Calculations on the (101) Pd₈Pu surface [I4/mmm, #139] with r2SCAN yield an electron work function of 4.62 eV.
Experiment gives CMgO3 (R-3c) a static permittivity of 8.1 (298 K). Calculations on magnesite (CMgO₃) [R3̄c, #167] with r2SCAN yield a static dielectric constant κ of 6.5.
Calculations on Ga₂Mg₅ [Ibam, #72] with r2SCAN with the coupling to phonons yield a Sommerfeld coefficient γ (r2SCAN, SOC-corrected where applicable) of 7.65 mJ/(mol K²).
With r2SCAN+U, we obtain for BaLi₂MnO₈V₂ [P3̄, #147] a phonon mean free path at 50% cumulative lattice thermal conductivity at 300 K (BTE, r2SCAN+U) of 22.5 nm and a r2SCAN+U BTE 4ph share of heat-carrying phonon scattering at T = 300 K of 9.0 %.
Calculations on Bi₂SSe₂ [R3̄m, #166] with HSE06+D3 yield an atomic volume of 26.3 A^3/atom.
Calculations on InSnY [Cmcm, #63] with r2SCAN yield a bulk modulus of 61 GPa.
With r2SCAN, we obtain for H₂Hf₂Pd [I4/mmm, #139] an atomic volume of 12.5 A^3/atom.
Calculations on Bi4Te5S [R-3m] (temperature: 300) with r2SCAN+rVV10 yield a r2SCAN-BTE orientationally averaged lattice thermal conductivity at 300 K in the isotopically pure limit of 1.49 W/m·K, a four-phonon scattering fraction for heat-carrying modes at 300 K from the Boltzmann transport equation with r2SCAN of 10.1 % and a r2SCAN BTE mean free path Λ_50 at 50% thermal conductivity accumulation at 300 K of 24.3 nm.
Experimentally, AlCuS2 (I-42d) has a density of 3.47 g/cm³ (chalcopyrite). With r2SCAN, we obtain for chalcopyrite AlCuS₂ a D_calc of 3.50 g/cm^3, a formation energy with respect to competing phases of -64 meV/atom and a cohesive energy of 4.32 eV/atom.
Calculations on In2TeS2 [I41md] with r2SCAN+rVV10 yield an atomic volume of 31.0 A^3/atom.
With r2SCAN's bands fitted to HSE06's (with spin-orbit coupling), we obtain for Bi3SbO7 [P-1] an energy gap E_g of the band structure used, at the HSE06+SOC level of 3.27 eV.
Calculations on HgPd₅Zn₂ [I4/mmm, #139] with r2SCAN+rVV10 yield an E_f of -0.44 eV/atom.